Simulation summary

PtNiAl2 (P21), ε_biax = +1.6% in the (010) plane by SCAN -> E_strained − E_unstrained 7.168 meV per atom, mean in-plane stress (negative in compression) 5.441 GPa
ScNaF4 (R-3m), +2.4% strain applied along the [0001] axis by DFT (PBE) -> E_strained − E_unstrained 1.073 meV per atom, tension-positive uniaxial stress 1.618 GPa
Sc2GaN3 (C2/m), -3% strain applied along the [100] axis by PET-MAD-S 1.6 (machine-learned potential) -> E_strained − E_unstrained 12.09 meV per atom, tension-positive uniaxial stress -12.21 GPa
HfZr2TiO8 (C222), ε_biax = -2% in the (001) plane by PET-OMat-S (machine-learned potential) -> E_strained − E_unstrained 6.346 meV per atom, mean in-plane stress (negative in compression) -3.689 GPa
PdAu (R-3m), ε_biax = +2.4% in the (0001) plane by PET-MAD-S 1.6 (machine-learned potential) -> E_strained − E_unstrained 9.500 meV per atom, mean in-plane stress (negative in compression) 3.733 GPa
CaCuO2 (P4/mmm), -4.5% biaxial strain in the (100) plane, other dimensions held by PET-MAD-S 1.6 (machine-learned potential) -> E_strained − E_unstrained 50.69 meV per atom, mean in-plane stress (negative in compression) -17.77 GPa
Zn2GaIn3O8 (R-3m), ε_biax = +1.2% in the (0001) plane by r2SCAN meta-GGA -> E_strained − E_unstrained 3.026 meV per atom, mean in-plane stress (negative in compression) 3.421 GPa
CuAu-ordered Ga2SbAs (P-4m2), applied [110]–[001] shear of +2.25% by DFT (PBEsol) -> E_strained − E_unstrained 1.687 meV per atom, shear stress 0.949 GPa
AuCu3Sn4 (P-3m1), applied [11-20]–[1-100] shear of +3.6% by PET-MAD-S 1.6 (machine-learned potential) -> E_strained − E_unstrained 1.411 meV per atom, shear stress 0.626 GPa
Hf2NbTiO8 (P-42m), ε_biax = -1.5% in the (001) plane by SevenNet-0 (machine-learned potential) -> E_strained − E_unstrained 5.835 meV per atom, mean in-plane stress (negative in compression) -5.754 GPa
Sn2STe (Cm), -3% strain along [100], no Poisson relaxation by PW91 -> E_strained − E_unstrained 5.897 meV per atom, tension-positive uniaxial stress -2.400 GPa
Co2GeSi (P21), +1% biaxial strain in the (001) plane by DFT (PBEsol) -> E_strained − E_unstrained 2.337 meV per atom, mean in-plane stress (negative in compression) 3.451 GPa